First-principles data

Calculations on MoO2Cl2 adsorbed on a full inhibitor layer of aniline (bound by aniline → C6H6N* + H*; 1.4 per nm²), less one molecule per cell, on dried a-SiO2 substrate with strained Si exposed at the surface and free OH at 1.4 groups/nm² (A = 1.45 nm², P = 10 Pa) with transition-state theory on HSE06-D3(BJ)//r2SCAN+rVV10 (remark: not checked against measurements; its electronic state is in doubt; one patch of a glass that a learned potential made; the slab has a lower form; with estimated vibrations) yield a log10 θ_mol,eq (fractional, non-reactive) at 400 °C of -8.6.
With transition-state theory on ωB97M-V//r2SCAN+rVV10, we obtain for bis(2,4-dimethylpentadienyl)ruthenium adsorbed on a full inhibitor layer of acetylacetone (enol) (bound by Hacac + NH2* → C5H7O2* + NH3; 3.4 per nm²), less one molecule per cell, on amorphous Si3N4 with 4.3 NH2 and 4.3 NH per nm² (1.16 nm² cell, gas at 10 Pa) (remark: not checked against measurements; one patch of a glass that a learned potential made; the slab has a lower form; with estimated vibrations) a log10 θ_mol,eq (fractional, non-reactive) at 250 °C of -6.6.
With transition-state theory on rev-vdW-DF2//r2SCAN+rVV10, we obtain for tetrakis(ethylmethylamido)hafnium adsorbed on a full inhibitor layer of trimethoxy(propyl)silane (bound by Si(nPr)(OMe)3 → SiC5H13O2* + CH2O* + ½ H2; 2.0 per nm²) on clean (110) facet of W (A = 1.48 nm², P = 10 Pa) (remark: not checked against measurements; with estimated vibrations) a log10 θ_mol,eq (fractional, non-reactive) at 250 °C of -9.2.
With transition-state theory on optB88-vdW//r2SCAN+rVV10, we obtain for tetrakis(ethylmethylamido)hafnium adsorbed on a full inhibitor layer of pyridine (bound by pyridine → pyridine*; 2.5 per nm²) on clean (0001) facet of Ru (A = 1.57 nm², P = 10 Pa) (remark: not checked against measurements; the inhibitors move aside, over an unknown barrier; with estimated vibrations) a log10 θ_mol,eq (fractional, non-reactive) at 250 °C of -10.3.